[r2SCAN with HSE06's shift] amorphous Hf65Te35 oxide (remark: a learned potential made the glass): computed optical band gap (Tauc) = 4.04 eV, refractive index at 633 nm = 2.106
[r2SCAN with HSE06's shift] amorphous Zr0.61Al0.27Si0.12Ox (remark: a learned potential made the glass): computed optical band gap (Tauc) = 5.39 eV, refractive index at 633 nm = 1.969
[r2SCAN with HSE06's shift] a-Hf₀.₇₄Ge₀.₁₅Nb₀.₁₁O₂.₀₅₅ (remark: a learned potential made the glass): computed optical band gap (Tauc) = 4.64 eV, refractive index at 633 nm = 2.044
[r2SCAN with HSE06's shift] amorphous Si88B6Ca6 oxynitride with 68% N (remark: a learned potential made the glass): computed optical band gap (Tauc) = 4.92 eV, refractive index at 633 nm = 1.870
[r2SCAN with HSE06's shift] a-Si₀.₄Al₀.₃₁Hf₀.₂₉OxNy (N/(N+O) = 0.5) (remark: a learned potential made the glass): computed optical band gap (Tauc) = 4.06 eV, refractive index at 633 nm = 2.027
[r2SCAN with HSE06's shift] a-In₀.₄₂Sn₀.₄Ge₀.₁₈O₁.₇₉ (remark: a learned potential made the glass): computed optical band gap (Tauc) = 2.32 eV, refractive index at 633 nm = 2.075
[r2SCAN with HSE06's shift] amorphous Hf87Si13 oxide (remark: a learned potential made the glass): computed optical band gap (Tauc) = 5.59 eV, refractive index at 633 nm = 2.036
[r2SCAN with HSE06's shift] a-Ge₃₆Sb₃₄Te₃₀ (remark: a learned potential made the glass; this method failed a lab check: Tauc gap, between like materials): computed optical band gap (Tauc) = 0.347 eV
[r2SCAN with HSE06's shift] a-Ge₂₇Sb₁₈Te₅₅ (remark: a learned potential made the glass; this method failed a lab check: Tauc gap, between like materials): computed optical band gap (Tauc) = 0.418 eV
[r2SCAN with HSE06's shift] a-Hf₀.₇Al₀.₂₃Ta₀.₀₇O₁.₉₂ (remark: a learned potential made the glass): computed optical band gap (Tauc) = 5.21 eV, refractive index at 633 nm = 2.004
[r2SCAN with HSE06's shift] a-Si₀.₅₂Al₀.₂Na₀.₁₆B₀.₁₂O₁.₆ (remark: a learned potential made the glass): computed optical band gap (Tauc) = 6.76 eV, refractive index at 633 nm = 1.479
[r2SCAN with HSE06's shift] a-Si₀.₈₉B₀.₀₆Al₀.₀₅OxNy (N/(N+O) = 0.45) (remark: a learned potential made the glass): computed optical band gap (Tauc) = 5.42 eV, refractive index at 633 nm = 1.720
[r2SCAN with HSE06's shift] a-Al₀.₅₃Si₀.₄₇O₁.₇₃₅ (remark: a learned potential made the glass): computed optical band gap (Tauc) = 6.35 eV, refractive index at 633 nm = 1.576
[r2SCAN with HSE06's shift] a-Al₀.₇₂Sr₀.₁₇Si₀.₁₁OxNy (N/(N+O) = 0.22) (remark: a learned potential made the glass): computed optical band gap (Tauc) = 4.68 eV, refractive index at 633 nm = 1.771
[r2SCAN with HSE06's shift] a-As₃₀Ge₃₅S₃₅ (remark: a learned potential made the glass; this method failed a lab check: Tauc gap, between like materials): computed optical band gap (Tauc) = 1.10 eV
[r2SCAN with HSE06's shift] a-As₁₇Ge₅Se₄₉Te₂₉ (remark: a learned potential made the glass; this method failed a lab check: Tauc gap, between like materials): computed optical band gap (Tauc) = 1.14 eV
[r2SCAN with HSE06's shift] a-Al₀.₆₃Zr₀.₃₇OxNy (N/(N+O) = 0.49) (remark: a learned potential made the glass): computed optical band gap (Tauc) = 3.61 eV, refractive index at 633 nm = 2.197
[r2SCAN with HSE06's shift] a-Si₀.₅₁Ca₀.₃₁P₀.₁₈O₁.₇₈ (remark: a learned potential made the glass): computed optical band gap (Tauc) = 6.99 eV, refractive index at 633 nm = 1.561
[r2SCAN with HSE06's shift] amorphous Sc44Ta31Hf25 oxide (remark: a learned potential made the glass): computed optical band gap (Tauc) = 4.96 eV, refractive index at 633 nm = 2.088
[r2SCAN with HSE06's shift] a-Ge₃₃Sb₃₃Se₃₄ (remark: a learned potential made the glass; this method failed a lab check: Tauc gap, between like materials): computed optical band gap (Tauc) = 0.574 eV
[r2SCAN with HSE06's shift] amorphous Ge27As22Se27S24 (remark: a learned potential made the glass; this method failed a lab check: Tauc gap, between like materials): computed optical band gap (Tauc) = 1.42 eV
[r2SCAN with HSE06's shift] amorphous Si60Ba40 oxynitride with 36% N (remark: a learned potential made the glass): computed optical band gap (Tauc) = 4.25 eV, refractive index at 633 nm = 1.803
[r2SCAN with HSE06's shift] a-Si₀.₅₈Al₀.₂₉Y₀.₁₃O₁.₇₉ (remark: a learned potential made the glass): computed optical band gap (Tauc) = 6.61 eV, refractive index at 633 nm = 1.578
[r2SCAN with HSE06's shift] amorphous Hf62Y19Mg13Al6 oxide (remark: a learned potential made the glass): computed optical band gap (Tauc) = 5.56 eV, refractive index at 633 nm = 2.010
[r2SCAN with HSE06's shift] a-Al₀.₅₂Mg₀.₂₅P₀.₂₃O₁.₆₀₅ (remark: a learned potential made the glass): computed optical band gap (Tauc) = 5.85 eV, refractive index at 633 nm = 1.612
[r2SCAN with HSE06's shift] amorphous Hf44Ti37La19 oxide (remark: a learned potential made the glass): computed optical band gap (Tauc) = 4.42 eV, refractive index at 633 nm = 2.140
[r2SCAN with HSE06's shift] amorphous Si60Al23Y17 oxide (remark: a learned potential made the glass): computed optical band gap (Tauc) = 6.75 eV, refractive index at 633 nm = 1.599
[r2SCAN with HSE06's shift] amorphous Al64Si24Ca12 oxynitride with 17% N (remark: a learned potential made the glass): computed optical band gap (Tauc) = 5.04 eV, refractive index at 633 nm = 1.718
[r2SCAN with HSE06's shift] a-Al₀.₆₇Hf₀.₁₈Si₀.₁₅O₁.₆₆₅ (remark: a learned potential made the glass): computed optical band gap (Tauc) = 5.99 eV, refractive index at 633 nm = 1.739
[r2SCAN with HSE06's shift] a-Pb₀.₄₈Te₀.₅₂O₁.₅₂ (remark: a learned potential made the glass): computed optical band gap (Tauc) = 3.47 eV, refractive index at 633 nm = 2.161
[r2SCAN with HSE06's shift] a-Ge₂₇Se₄₇Si₅Te₂₁ (remark: a learned potential made the glass; this method failed a lab check: Tauc gap, between like materials): computed optical band gap (Tauc) = 1.17 eV
[r2SCAN with HSE06's shift] amorphous Ge40Si22Se38 (remark: a learned potential made the glass; this method failed a lab check: Tauc gap, between like materials): computed optical band gap (Tauc) = 0.975 eV